Calculated properties

At the r2SCAN+SOC level, C2H3O3PPb (R-3) shows a magnitude of the valence-band spin splitting of 0.00 meV, a valence-band spin-splitting constant of 0.00 eV Å, a CB spin splitting of 0.00 meV and a spin-splitting strength α in the conduction band of 0.00 eV Å.
At the r2SCAN+rVV10 level, K4Na2BiSb (P-6m2) shows an electron DOS effective mass of 0.13 m₀, a 300 K effective density of conduction-band states N_C of 1.2e+18 cm^-3, a gap to the next-higher conduction band of 1.74 eV, a m_h of 1.9 m₀, a m_h* (DOS) of 3.5 m₀ and an effective density of states for holes at T = 300 K of 1.6e+20 cm^-3.
According to r2SCAN, Ba3Ga4Ge2 (C2/m) has an imaginary part of the interband dielectric function at 3 eV of 12 and an imaginary part of the interband dielectric function at 5 eV of 7.6.
At the r2SCAN+rVV10 level, RbTlAgI3 (P21/m) shows an electric field gradient (EFG) V_zz at silver nuclei of -1.10 ×10²¹ V/m² and an Ag quadrupolar asymmetry parameter η_Q of 0.83.
At the r2SCAN level, CaAgZn2Al2 (P-3m1) shows a reflectance at a wavelength of 450 nm of 57 %, a reflectance at a wavelength of 550 nm of 67 %, a reflectance at a wavelength of 633 nm of 67 % and a reflectance at a wavelength of 650 nm of 66 %.
According to HSE06, 3R-tantalum carbosulfide has a calculated band gap with SOC of 0.00 eV.
At the r2SCAN level, Ca3Cu3Ga8 (C2/m) shows a density of electronic states at ε_F of 0.28 per eV per atom.
At the r2SCAN level, CaY4Se5 (R-3m) shows a modulus of rigidity (G) of 36.0 GPa, a Young modulus of 93.0 GPa, a Poisson ratio (ν) of 0.29, a density of 5.41 g/cm³, a bulk modulus −V(∂P/∂V) of 74.4 GPa and a universal elastic anisotropy (A_U) of 2.7.